{"compound": "decomposition of CH3CCH* to CH3CC* + H* on the Al/Ni termination of NiAl(110) in the presence of preadsorbed aluminum (12.8 atoms/nm²)", "system": "0.94 nm² surface supercell", "method": "harmonic transition-state theory on r2SCAN+rVV10//rev-vdW-DF2", "remark": "the same calculation in rev-vdW-DF2 missed its lab check on clean surfaces' barriers", "log10 of the forward rate constant in s⁻¹ (200 °C)": -8.4, "log10 of the forward rate constant in s⁻¹ (300 °C)": -4.7, "log10 of the forward rate constant in s⁻¹ (400 °C)": -2.1, "log10 of the backward rate constant in s⁻¹ (300 °C, per site at unit coverages)": 2.9, "log10 of the reaction probability per collision from the gas (300 °C)": -3.9}
{"compound": "dissociation of adsorbed Mo(C2H5)F into adsorbed Mo(C2H5) and F on Mo(110)", "method": "rev-vdW-DF2", "remark": "this method missed its lab check", "activation barrier from the adsorbed reactant [eV]": 0.68}
{"compound": "the gas-phase reaction Zr(N(CH3)2)4 + Si(NH2)4 → Zr(NHSi(NH2)3)(N(CH3)2)3 + HN(CH3)2", "system": "second reactant: a molecular model of an amino group; surface modeled: silicon nitride", "method": "ωB97X-D3(BJ)", "remark": "the new group bends back onto the metal, which a surface may not allow", "Zr-N distance (new bond in the first product) [Å]": 2.11, "Zr-N Mayer bond order (new bond in the first product)": 0.81, "Hirshfeld charge on the Zr in the first product [e]": 0.66}
{"compound": "breaking of the Ge-Sn bond in a cluster model of GeSn, Ge(OH)3-SnH3, on reaction with HF in the aqueous phase", "system": "3 additional explicit water molecules, 1 M etchant, associative mechanism", "method": "ωB97M-V/SMD//B3LYP-D4", "remark": "this method missed its lab check", "electronic energy of the reactant complex relative to the separated reactants [kJ/mol]": -37.8, "electronic energy of the first transition state relative to the separated reactants (Ge-F forms) [kJ/mol]": -8.8, "electronic energy of the first intermediate relative to the separated reactants (adduct) [kJ/mol]": -17.8, "electronic energy of the second intermediate relative to the separated reactants (with the bond broken and a new group on the center) [kJ/mol]": 64.1, "electronic energy of the third transition state relative to the separated reactants (H transfer) [kJ/mol]": 86.2, "electronic energy of the product complex relative to the separated reactants [kJ/mol]": -21.0}
{"compound": "F⁻ production by DEA to gas-phase RhF2(NH2) with RhF(NH2) as the neutral fragment", "method": "B2GP-PLYP-D3(BJ)//ωB97X-D3(BJ)", "remark": "not checked against measurements; a ground state's spin is unsure", "thermochemical threshold energy at 0 K [eV]": 0.09}
{"compound": "pristine CoSi2(111) terminated by a complete Si–Co–Si triple layer", "system": "surface Co atom (bonded to 7 Si, and to Si of the adsorbate; 0.4 Å below the adsorbate-free surface's top heavy atom) beside intact adsorbed SiH2(NEt2)2, adsorbate coverage of 0.91 per nm²", "method": "r2SCAN ΔSCF on r2SCAN+rVV10 geometries", "remark": "its lab check passed, but had no case like this; partly dissociated, with a bond stretched by over 18%; its calibration, in a metal, may not carry over; at best metastable, as a reacted form is lower", "core-level Co 2p3/2 binding energy (from the Fermi level, calibrated to one measured line) [eV]": 778.64}
{"compound": "tetragonal Al1 N2 Ti1", "space_group": "No. 141", "system": "Mn_i diffusion, chemically ordered alloy", "method": "r2SCAN", "remark": "not checked against measurements", "migration barrier (in all three dimensions) [eV]": 0.82, "solution energy at the highest saddle (against bulk Mn) [eV]": 8.64}
{"compound": "amorphous gallium zinc oxide (Ga:Zn = 1:5 in atomic ratio) with interstitial hydrogen", "system": "sample-averaged, Fermi level at the conduction band minimum (n-type limit), ½H2 reference", "method": "HISS", "remark": "a learned potential made the glass; not checked against measurements", "formation energy at the most stable site (charge +1) [eV]": -0.60, "formation energy at the most stable site (charge -1, counting only the hydride at -1) [eV]": -0.13}